Calculated properties

trigonal Fe₂Co₃Ge (space group P3̄m1) by PET-OMat-S (machine-learned potential) -> ΔEf -0.12 eV atom⁻¹
orthorhombic Au₃SbBi₂ (space group Cmcm), (100) facet, slab thickness = 13.6 Å by AM05 -> D(E) averaged from about 0.2 eV below to about 0.2 eV above EF 0.417 states/eV per atom
trigonal Hf₃ZrTaS₁₀ (space group P3m1) by mTASK -> D(E) averaged from about 0.4 eV below to about 0.4 eV above EF 0.156 states/eV per atom
cubic SiC₂N₄ (space group Pn3̄m), Rh dopant on a Si site (Rh(Si)), 1 of 8 replaced by r²SCAN -> substitutional energy 8.38 eV
MgZrAg (space group P4/nmm) by EAM (force field) (remark: doubtful: it relaxed to a cell whose proportions differ from the given one's by over 8%) -> single-crystal elastic constant C44 49.87 GPa, ν_VRH 0.376, longitudinal wave velocity of the polycrystalline aggregate 3.980 km s⁻¹, transverse elastic wave velocity in the polycrystal 1.773 km s⁻¹, θD from the mean sound velocity 215.8 K
trigonal Ba₃NiSb₂O₉ (space group P3̄m1), neutral interstitial Cu (Cuᵢ), vs. pure elements, 30 atoms/cell by PBEsol -> ΔEf 2.55 eV
Eu2PBr (space group R-3m) by r²SCAN -> net magnetic moment μ 3.50 μ_B/atom
rhombohedral Mg₂Pd₃Sn₂ (space group R3m), (112̄0) facet, slab thickness = 4.5 Å by optPBE-vdW -> calculated band-gap energy 0.00 eV
Y2Pt3ZnCd2 (space group Cm) by r²SCAN -> unit-cell parameter a 8.002 angstrom, b-axis length 4.611 angstrom, unit-cell parameter c 8.713 angstrom, crystallographic density Dx 10.88 g/cc, mean nearest-neighbour distance 2.762 angstrom, average nearest-neighbor distance around Zn (CN = 11) 2.929 angstrom
LiNd2O3H (space group Immm) by PBEsol+SOC -> largest local spin magnetic moment μ_spin 2.797 Bohr magnetons, maximum absolute site-resolved orbital moment m_orb 1.914 Bohr magnetons
rhombohedral Ti₃N (space group R3̄c), (101̄0) facet, slab thickness = 7.3 Å by PBEsol -> E_vac − EF 3.24 eV
tetragonal MgLa₂N₂ (space group I4/mmm), (101) facet, slab thickness = 10.8 Å by r²SCAN+SOC -> D(E) averaged from about 0.2 eV below to about 0.2 eV above EF 0.483 states/eV per atom
orthorhombic CoNi₃Al₃ (space group Imm2) by rMS-RPBEl -> net magnetic moment μ 0.20 μ_B/atom
tetragonal Mg₅STe₄ (space group I4̄m2), (100) facet, slab thickness = 6.7 Å by HSE06 (remark: doubtful: the cells may differ in a second way, such as a distortion that only some of them made, so their differences needn't come from the stated change) -> ionisation energy 6.01 eV
tetragonal TaPd (space group P4/nmm), vanadium dopant on a Ta site, 1 of 16 replaced by PBEsol -> D(E) averaged from about 0.4 eV below to about 0.4 eV above EF 0.641 states/eV per atom
monoclinic Y₃Ru₃Ga₈ (space group C2/m), Pt dopant on a Ru site (Pt(Ru)) (4-fold site), 1 of 6 replaced by r²SCAN -> D(E) averaged from about 0.4 eV below to about 0.4 eV above EF 0.463 states/eV per atom
Sr₄Mg₃Zn₂, film, in (110) orientation,, film thickness ~8 Å, plane indexed on the ordered lattice, Ga replacing the outermost Zn atoms by HSE06 -> D(E) averaged from about 0.2 eV below to about 0.2 eV above EF 0.844 states/eV per atom
orthorhombic Sc₂CoAs (space group Amm2) by r²SCAN+rVV10 -> calculated band-gap energy 0.00 eV
tetragonal ScZr₃Rh₁₂ (space group P4/mmm), Ti dopant on a Zr site (Ti(Zr)) (site 2 of 2), 1 of 6 replaced by r²SCAN+SOC -> D(E) averaged from about 0.4 eV below to about 0.4 eV above EF 0.854 states/eV per atom
Zr6Sc2Si (space group Immm) by HSE06 -> ΔEf -0.12 eV atom⁻¹
InGa6P3As4 (space group P1), neutral P-on-As antisite (site 4 of 4), 28-atom cell, from the pure elements by PBEsol -> ΔEf -0.16 eV
monoclinic KAlS₂ (space group C2/c) by SevenNet-l3i5 (machine-learned potential) -> ΔEf -1.32 eV atom⁻¹
hexagonal V₄GaGeC₂ (space group P6̄m2), (112̄0) facet, slab thickness = 5.9 Å by r²SCAN -> mean nearest-neighbour distance 2.114 angstrom, film thickness (nucleus to nucleus) 4.917 angstrom, separation of the closest pair of atoms 1.912 angstrom
orthorhombic silver indium disulfide by HSE06 -> calculated lowest direct band-gap energy E_dir 1.659 eV; vs expt.: band gap = 1.96 eV (orthorhombic, single crystal)
Ti2Nb3Ru5 (space group C2/m) by SevenNet-l3i5 (machine-learned potential) -> ΔEf -0.42 eV atom⁻¹
La6Li6BiSb7 (space group R3) by MACE-MPA-0 (machine-learned potential) -> ΔEf -0.85 eV atom⁻¹
tetragonal CoAgAl (space group I4mm) by MACE-MPA-0 (machine-learned potential) -> minimum optical phonon frequency ω_min at the Γ point (imaginary modes negative) 105.4 1/cm
orthorhombic Ba₆Au₂Al (space group Fmmm), (100) facet, slab thickness = 11.4 Å by r²SCAN+SOC -> E_vac − EF 2.43 eV
tetragonal AuAg₂Sn (space group P4/mmm), neutral Ag-site vacancy (V(Ag)), vs. pure elements, 32 atoms/cell by PET-MAD-S 1.6 (machine-learned potential) -> ΔEf 0.24 eV
cubic Nb₆MnRh (space group Pm3̄), Au dopant on a Rh site (Au(Rh)), 1 of 4 replaced by MS-B86bl -> D(E) averaged from about 0.4 eV below to about 0.4 eV above EF 0.887 states/eV per atom
cubic Cs₂HgF₆ (space group Fm3̄m) by mBEEF (remark: doubtful: the cells may be in different spin or electronic states, so their differences needn't come from the stated change) -> D(E) averaged from about 0.2 eV below to about 0.2 eV above EF 1.119 states/eV per atom
orthorhombic ScPd₄Au (space group Cmmm), (100) facet, slab thickness = 4.0 Å by r²SCAN (remark: doubtful) -> E_vac − EF 4.63 eV